| crystal | space group | system | functional | remark | net spin moment of the cell [μB] | largest spin moment on one atom [μB] |
|---|---|---|---|---|---|---|
| Al<sub>3</sub>GaN<sub>4</sub> | Pm-3m | C on the N site (C<sub>N</sub>) (next to 6 Al), 1/16 substitution | PBE+rVV10L | doubtful | 0.329 | 0.059 |